At the HSE06 level, a H_i-Be_B pair in cubic boron nitride [F-43m, no. 216] (charge -1, spin 1/2, about C3v symmetry, nucleus: N with 3 B at 1.51 to 1.54 Å and 1 Be at 1.68 Å, 1.84 Å from the atom with the most spin, mean of 3 alike) (remark: this charge is never the stable one) shows a ¹⁴N Fermi contact hyperfine constant of 27.5 MHz, a nitrogen-14 anisotropic hyperfine parameter (A∥ − a)/2 of 3.41 MHz, a ¹⁴N nuclear quadrupole coupling constant of -1.89 MHz, an electric field gradient asymmetry parameter of 0.15, a Voronoi atomic spin population ρ of 0.061 electrons and a s contribution to the site's PAW-sphere spin magnetisation of 0.009 electrons.